At the r2SCAN with HSE06 band edges level, NiSi deposited on GaAs(110) (remark: this method failed a lab check: a barrier's change between two contacts on one III–V crystal; this method failed a lab check: a barrier's change between two nitrides or other such compounds on Si or Ge) shows an n-SBH of 0.596 eV and a p-SBH of 0.629 eV.
At the r2SCAN+rVV10 level, the tetragonal MnPd(110)/orthorhombic NiGe(101) interface shows a work of separation (WoS) of 3.31 J/m², a d_min (film–substrate) of 2.49 angstrom and a V_CPD of -0.322 eV.
At the r2SCAN+rVV10 level, the fluorite-type NiSi2(111)/trigonal TiS2(0001) interface shows a d_min (film–substrate) of 2.31 angstrom and an interface dipole potential of -1.04 eV.
At the HSE06+SOC level, the SiSn (Sn content 9.375%)/Si0.59375Ge0.34375Sn0.0625 heterojunction, pseudomorphic on Si0.90625Sn0.09375(110) shows an Ec(second layer) - Ec(first layer) of 0.132 eV, an Ev(first layer) - Ev(second layer) of -0.165 eV and a calculated band gap Eg of the second layer of 0.828 eV.
At the r2SCAN meta-GGA level, chalcopyrite MgGeP2 shows a bulk modulus of 71 GPa.
According to r2SCAN+rVV10, the rhombohedral RbLuO2(10-11)/tetragonal AgAlSe2(110) interface has a work of separation (WoS) of 1.35 J/m², a d_min (film–substrate) of 1.73 angstrom and an interface dipole potential of -3.76 eV.
According to r2SCAN+rVV10, the hexagonal MoC(10-10)/tetragonal SnO(001) interface, fit 2 (remark: this method failed a lab check: work of separation) has a work of separation (WoS) of 1.05 J/m².
At the HSE06+SOC level, AlAs0.625Sb0.375/In0.5625Al0.4375As on InP(001) shows an Ec(second layer) - Ec(first layer) of -0.386 eV, an Ev(first layer) - Ev(second layer) of 0.157 eV, a calculated band gap Eg of the first layer of 1.52 eV and a calculated band gap Eg of the second layer of 1.29 eV.
At the r2SCAN+rVV10 with HSE06 band edges level, Sb(0001) on LaAlO3(10−14) (rhombohedral perovskite structure) shows an n-SBH of 2.00 eV.
At the r2SCAN+rVV10 level, the δ-Ni2Si(101)/C-type Dy2O3(110) interface (remark: this method failed a lab check: work of separation) shows a work of separation (WoS) of 1.60 J/m².
According to r2SCAN+rVV10 with HSE06 band edges, α-Ta(110) on a rhombohedral LiTaO3(11-20) substrate (remark: this method failed a lab check: a barrier's change between two metals on one substrate) has an n-SBH of 0.885 eV and a p-SBH of 4.36 eV.
At the r2SCAN+rVV10 level, the hexagonal Zr(10-11)/cubic SnF3(100) interface shows a d_min (film–substrate) of 2.08 angstrom and an interface dipole potential of -1.36 eV.
At the r2SCAN+rVV10 with HSE06 band edges level, PtSTe on Mo0.5W0.5S2 shows an Ec(top layer) - Ec(bottom layer) of 0.189 eV.
At the r2SCAN+rVV10 with HSE06 band edges level, F-43m BAs(111)B on Fd-3m Ge(111) shows an Ev(film) - Ev(substrate) of -0.503 eV and an Ec(film) - Ec(substrate) of 0.580 eV.
At the r2SCAN+rVV10 with HSE06 band edges level, α-Al(110) on an α-BaCu2S2(101) substrate (remark: this method failed a lab check: a barrier's change between two metals on one substrate) shows an n-SBH of 0.912 eV and a p-SBH of 1.12 eV.
At the the RPA on formation and cohesion (on r2SCAN's orbitals) level, rock-salt TiN in Fm-3m (remark: from hcp Ti) shows a formation energy E_f at the RPA level of -1.76 eV atom⁻¹. As measured, TiN (Fm-3m) has a formation enthalpy of -80.5 kcal/mol (face-centred cubic).
At the r2SCAN+rVV10 with HSE06 band edges level, PbFCl-type BaHCl(001) on top of cubic InP(110) shows an Ev(film) - Ev(substrate) of -1.25 eV and an Ec(film) - Ec(substrate) of 1.80 eV.
According to r2SCAN+rVV10, the tetragonal MnIr(110)/rhombohedral Sb(0001) interface has a work of separation (WoS) of 2.25 J/m², a d_min (film–substrate) of 2.67 angstrom and a V_CPD of 0.628 eV.
According to r2SCAN+rVV10, the hexagonal Zn(0001)/monoclinic Sb2AsS2(20-1) interface has a d_min (film–substrate) of 2.77 angstrom and an interface dipole potential of 0.0771 eV.
According to r2SCAN with HSE06 band edges, an InPt gate electrode on ZrO2 (remark: a learned potential made the glass; doubtful) has a p-SBH of 3.66 eV.
At the r2SCAN+rVV10 level, the cubic SrTiO3(100)/cubic ZnS(100) interface, fit 2 shows a work of separation (WoS) of 1.14 J/m², a d_min (film–substrate) of 1.94 angstrom and an interface dipole potential of -0.150 eV.
According to r2SCAN+rVV10, the fcc Rh(111)/pyrite-type PdSb2(111) interface, fit 2 has a work of separation (WoS) of 2.87 J/m², a d_min (film–substrate) of 2.61 angstrom and a V_CPD of 0.692 eV.
According to r2SCAN meta-GGA, MgCdZn2S4 in I-42m has a magnetic moment of 0.00 μ_B/atom.
According to r2SCAN+rVV10, the monoclinic Y2GeO5(20-1)/orthorhombic P(010) interface has a work of separation (WoS) of 0.288 J/m², a d_min (film–substrate) of 1.71 angstrom and an interface dipole potential of -1.38 eV.